First-principles data

transition-state theory on r²SCAN+rVV10 predicts that the reaction [C2H3O2]* + MoO2Cl2 → Cl* + [C2H3O2]MoO2Cl* at a full inhibitor layer of acetic acid (bound by AcOH + OH* → C2H3O2* + H2O; 5.4 per nm²) on non-crystalline Al2O3 with 7.2 surface OH groups per square nanometer (1.11 nm² cell, gas at 10 Pa) (remark: not checked against measurements; from a constrained structure, not a true saddle; in the adsorbed product the ligand only bridges to the surface; one patch of a glass that a learned potential made; other bonds change too; the constraint may raise the top; the product can fall back, so it assumes a further step that takes 1 s; the reference layer relaxed to a lower form; the slab has a lower form; the top lies beyond the product, and no barrier on the way was located; with estimated vibrations) has a log10(r_net / s⁻¹) per site at 250 °C, competing reactions neglected of -12.1, a log10(r_net / s⁻¹) per site at 400 °C, competing reactions neglected of -12.5 and a log10(r_net / s⁻¹) per site at 550 °C, competing reactions neglected of -12.7.